Computed values

compound	symmetry	functional	remark	formation energy from the elements [eV/atom]	expt.
orthorhombic ordered TaW₁.₅Mo₀.₅	Cmm2	optB88-vdW	-	0.0	-
monoclinic In₅GaAs₆	Cm	PET-MAD-S 1.6 (machine-learned potential)	-	-0.4	-
hexagonal WMo₂ReSe₈	P6̄m2	PBE+D3(BJ)	-	-0.5	-
orthorhombic SrPbZrRuO₆	Pmmm	DFT (PBEsol)	-	-2.2	-
Ta2NbN3	Ima2	DFT (LDA)	-	-1.6	-
monoclinic TiGe₃O₈	C2/m	LAK	doubtful: it includes the strain energy of another functional's geometry	-2.2	-
trigonal AlB₅N₅P	P3m1	PET-OMAD-S (machine-learned potential)	doubtful: it includes the strain energy of another functional's geometry	-0.4	-
trigonal LaSn₂Ge₂	P3̄m1	DFT (PBEsol)	-	-0.3	-
orthorhombic KCo₃Sn₃	Pmmn	DFT (PBE)	-	0.2	-
hexagonal ordered Ta₀.₅Nb₀.₅C	P6̄m2	DFT (PBEsol)	-	-0.6	-
trigonal Cu₆TeSe₅	P3m1	PW91	doubtful: it includes the strain energy of another functional's geometry	-0.1	-
HgMn2O4	C2/c	WC	doubtful: it includes the strain energy of another functional's geometry	-1.5	-
trigonal CdSn₃O₄	P3m1	DFT (PBEsol)	-	-1.1	-
RuPdIrSi6	P3m1	DFT (PBE)	doubtful: it includes the strain energy of another functional's geometry	-0.3	-
orthorhombic AlB₅P₆	Amm2	revTPSS	doubtful: it includes the strain energy of another functional's geometry	0.2	-
tetragonal WRe₂O₉	P4/mmm	SCAN	doubtful: it includes the strain energy of another functional's geometry	-1.8	-
cubic CrSi₂	Fm3̄m	WC	-	0.2	CrSi2 (P6222): formation enthalpy -80 kJ/mol, or -0.276 eV/atom (298 K)
monoclinic ordered Mg₀.₅Cd₀.₂₅Zn₀.₂₅O	Cm	DFT (PBEsol)	doubtful: it includes the strain energy of another functional's geometry	-2.0	-
half-Heusler LuAuSn	-	DFT (PBEsol)	-	-0.8	-
ReB2-type RuB₂	-	PET-OMAD-S (machine-learned potential)	-	-0.3	-
ScGaY2N4	P-42m	PET-OMat-S (machine-learned potential)	-	-1.2	-
Ga2In3P3As2	Imm2	PET-MAD-S 1.6 (machine-learned potential)	-	-0.4	-
rhombohedral ordered Cd₀.₅Hg₀.₅Se	R3m	revPBE+D3	-	-0.4	-
orthorhombic W₅GeSi₂	Ima2	PET-MAD-S 1.6 (machine-learned potential)	-	0.0	-